Relaxed structures from a DFT study of Na on Cd's site at the I2 stacking fault on (0001) in CdSe (P63mc)

They can include metastable forms, forms that only their symmetry keeps from distorting, and reference structures, such as a clean host or a free molecule. Many lattices were held, and may come from another functional. Learned potentials proposed many of the starting structures, and made any amorphous part.

A periodic cell with the fault and a point defect at one site (95 Cd, 1 Na and 96 Se atoms, charge -1), relaxed in r2SCAN:
192
Lattice="13.0401 -7.5287 0 0 15.0574 0 -2.1733 -1.2548 28.355" pbc="T T T"
Cd 8.696 0 0.018
Cd 4.349 7.529 0.018
Se 6.517 -3.764 2.669
Se 10.861 -3.773 2.663
Se -0.001 -0.001 2.743
Se 4.342 0.007 2.664
Se 8.693 -0.001 2.683
Se 2.178 3.755 2.663
Se 6.522 3.764 2.668
Se 10.875 3.763 2.663
Se -0.001 7.525 2.669
Se 4.346 7.528 2.683
Se 8.697 7.536 2.663
Se 2.164 11.291 2.663
Cd 4.334 -2.504 3.522
Cd 8.699 -2.519 3.538
Cd 6.509 1.252 3.538
Cd 10.869 1.264 3.537
Cd -0.001 5.005 3.522
Cd 4.339 5.01 3.537
Cd 8.704 5.025 3.521
Cd 2.169 8.792 3.538
Cd 6.529 8.78 3.537
Cd 10.893 -6.29 3.559
Cd 2.145 1.238 3.56
Cd -0.001 12.578 3.559
Se 10.848 -6.267 6.238
Se 4.341 -2.511 6.202
Se 8.687 -2.512 6.212
Se 2.183 1.261 6.239
Se 6.517 1.254 6.212
Se 10.862 1.252 6.212
Se -0.005 5.016 6.202
Se 4.343 5.018 6.212
Se 8.689 5.018 6.202
Se 2.168 8.78 6.212
Se 6.514 8.782 6.212
Se -0.005 12.53 6.238
Cd 6.511 -3.764 7.08
Cd 10.863 -3.759 7.092
Cd -0.005 -0.002 7.058
Cd 4.348 -0.007 7.091
Cd 8.689 -0.002 7.08
Cd 2.168 3.77 7.091
Cd 6.519 3.764 7.08
Cd 10.855 3.76 7.091
Cd -0.005 7.522 7.079
Cd 4.342 7.527 7.08
Cd 8.683 7.522 7.091
Cd 2.175 11.289 7.092
Se -0.004 -0.001 9.742
Se 6.516 -3.765 9.751
Se 10.863 -3.761 9.762
Se 4.346 -0.003 9.761
Se 8.689 -0.001 9.751
Se 2.169 3.768 9.761
Se 6.516 3.764 9.752
Se 10.858 3.763 9.761
Se -0.004 7.528 9.751
Se 4.342 7.529 9.752
Se 8.687 7.525 9.761
Se 2.173 11.291 9.762
Cd 10.867 -6.277 10.621
Cd 4.345 -2.511 10.634
Cd 8.687 -2.509 10.628
Cd 2.165 1.252 10.619
Cd 6.519 1.255 10.628
Cd 10.862 1.253 10.627
Cd -0.004 5.022 10.634
Cd 4.345 5.021 10.628
Cd 8.686 5.017 10.634
Cd 2.169 8.781 10.628
Cd 6.514 8.784 10.627
Cd -0.005 12.552 10.621
Se 10.865 -6.273 13.289
Se 4.344 -2.507 13.297
Se 8.689 -2.509 13.293
Se 2.17 1.256 13.286
Se 6.52 1.257 13.293
Se 10.865 1.255 13.292
Se -0.002 5.02 13.298
Se 4.346 5.022 13.293
Se 8.69 5.02 13.298
Se 2.169 8.784 13.293
Se 6.517 8.786 13.292
Se -0.003 12.549 13.289
Cd 8.692 -5.02 14.174
Cd 2.168 -1.251 14.174
Cd 6.518 -1.252 14.175
Cd 10.863 -1.254 14.172
Cd -0.002 2.508 14.174
Cd 4.343 2.51 14.168
Cd 8.693 2.51 14.177
Cd 2.172 6.275 14.175
Cd 6.518 6.278 14.178
Cd 10.866 6.277 14.173
Cd -0.003 10.042 14.174
Cd 4.343 10.039 14.172
Se 8.693 -5.02 16.835
Se 2.172 -1.251 16.834
Se 6.521 -1.252 16.835
Se 10.867 -1.252 16.831
Se 0.002 2.509 16.835
Se 4.346 2.511 16.828
Se 8.696 2.511 16.837
Se 2.174 6.276 16.835
Se 6.521 6.278 16.837
Se 10.868 6.276 16.833
Se -0.002 10.041 16.834
Se 4.348 10.04 16.831
Cd 6.52 -3.763 17.723
Cd 10.868 -3.762 17.718
Cd -0.002 0.001 17.732
Cd 4.347 0.003 17.723
Cd 8.695 0.001 17.725
Cd 2.175 3.766 17.723
Cd 6.519 3.765 17.718
Cd 10.867 3.77 17.732
Cd 0 7.531 17.723
Cd 4.346 7.532 17.725
Cd 8.697 7.529 17.733
Cd 2.175 11.295 17.718
Se 6.52 -3.762 20.38
Se 10.871 -3.759 20.374
Se -0.001 0 20.387
Se 4.353 0.006 20.38
Se 8.699 -0.002 20.381
Se 2.182 3.767 20.38
Se 6.521 3.765 20.374
Se 10.871 3.772 20.388
Se 0.002 7.527 20.38
Se 4.348 7.535 20.381
Se 8.702 7.528 20.388
Se 2.18 11.294 20.374
Cd 8.698 -5.014 21.266
Cd 2.18 -1.254 21.266
Cd 6.524 -1.253 21.273
Cd 10.871 -1.256 21.282
Cd 0.004 2.515 21.266
Cd 4.353 2.513 21.281
Cd 8.695 2.511 21.266
Cd 2.177 6.276 21.274
Cd 6.522 6.274 21.266
Cd 10.871 6.276 21.316
Cd 0.007 10.039 21.266
Cd 4.348 10.043 21.282
Se 8.701 -5.005 23.915
Se 2.187 -1.264 23.915
Se 6.524 -1.254 23.927
Se 10.871 -1.254 23.936
Se 0 2.524 23.915
Se 4.351 2.511 23.936
Se 8.685 2.508 23.915
Se 2.177 6.275 23.927
Se 6.515 6.266 23.915
Se 0.017 10.036 23.916
Se 4.351 10.039 23.936
Se 10.871 6.275 23.958
Cd 6.53 -3.765 24.819
Cd 10.871 -3.765 24.84
Cd 0.028 0.015 24.832
Cd 4.347 -0.003 24.819
Cd 8.695 0.007 24.819
Cd 10.871 3.739 24.833
Cd 2.172 3.764 24.82
Cd 6.526 3.767 24.839
Cd 0.005 7.535 24.82
Cd 4.354 7.525 24.819
Cd 8.675 7.544 24.833
Cd 2.176 11.295 24.84
Se 0.086 0.049 27.441
Se 10.87 3.672 27.442
Se 8.615 7.576 27.442
Se 10.87 -3.779 27.495
Se 6.499 -3.743 27.477
Se 4.38 0.01 27.477
Se 8.69 -0.03 27.477
Se 2.2 3.786 27.477
Se 6.535 3.772 27.494
Se 0.009 7.498 27.477
Se 4.32 7.539 27.477
Se 2.163 11.301 27.495
Cd 8.663 -5.034 28.337
Na -2.169 -1.252 28.325
Cd 2.18 -1.218 28.337
Cd 0.036 2.495 28.337
Cd 8.726 2.49 28.337
Cd 6.52 6.31 28.337
Cd -0.027 10.018 28.336
Cd 4.337 -5.012 28.351
Cd 4.362 2.517 28.351
Cd -2.171 6.261 28.352
